HfZrTiS6 (P3m1) | SCAN (remark: doubtful: it includes the strain energy of another functional's geometry) | enthalpy of formation: -1.3 eV atom⁻¹
PbMg2SSe2 (P-3m1) | DFT (PBE) | enthalpy of formation: -1.0 eV atom⁻¹
BVCSn (R3m) | r2SCAN+rVV10 (remark: doubtful: it includes the strain energy of another functional's geometry) | enthalpy of formation: 0.2 eV atom⁻¹
CoCu3 (Pmm2) | vdW-DF (remark: doubtful: it includes the strain energy of another functional's geometry) | enthalpy of formation: 0.2 eV atom⁻¹
Si2CSn (Pmm2) | DFT (PBEsol) | enthalpy of formation: 0.4 eV atom⁻¹
Ta2VC3 (I4/mmm) | optB88-vdW (remark: doubtful: it includes the strain energy of another functional's geometry) | enthalpy of formation: -0.6 eV atom⁻¹
CaYAlO4 (CALYO) (I4mm) | MACE-MPA-0 (machine-learned potential) | enthalpy of formation: -3.3 eV atom⁻¹
ZrSi3O8 (Immm) | SevenNet-0 (machine-learned potential) | enthalpy of formation: -2.6 eV atom⁻¹
Sr2BiTaO6 (P4/mmm) | DFT (PBEsol) | enthalpy of formation: -2.4 eV atom⁻¹
ilmenite cadmium metastannate (R-3) | DFT (PBE) | enthalpy of formation: -1.4 eV atom⁻¹
Rb4HfSe4 (P-43m) | DFT (PBEsol) | enthalpy of formation: -1.2 eV atom⁻¹
Hf2ZrVSi4 (Pmm2) | DFT (PBEsol) | enthalpy of formation: -0.5 eV atom⁻¹